Computed values

| crystal | system | method | remark | piezoelectric stress coefficient e33 [C/m²] | piezoelectric stress coefficient e31 [C/m²] | piezoelectric stress coefficient e15 [C/m²] | piezoelectric modulus e31,f of a laterally clamped film [C/m²] |
|---|---|---|---|---|---|---|---|
| calcium- and hafnium-codoped wurtzite Al0.75Sc0.25N, with 8.33% and 8.33% of cation sites occupied, respectively | zero external stress, random alloy modelled by one Al28Sc12Hf4Ca4N48 SQS, no domain walls | HSE06 hybrid DFT | not checked against measurements | 2.64 | -0.72 | -0.26 | -2.54 |